DFT results

| Formula | System | Method | Minimum interatomic distance between Hf of the adsorbed molecule and W of the substrate surface [Å] | z-position of the precursor Hf relative to the top heavy atom of the undisturbed layer [Å] | net molecular charge in the adsorbed state (Bader partitioning) [e] |
|---|---|---|---|---|---|
| clean (110) surface of tungsten | tetrakis(dimethylamido)hafnium adsorbed on a full inhibitor layer of benzotriazole (bound by benzotriazole → C6H5N3*; 2.0 per nm²), less one molecule per cell,, 1.48 nm² supercell | r2SCAN+rVV10 | 3.04 | 0.4 | -0.28 |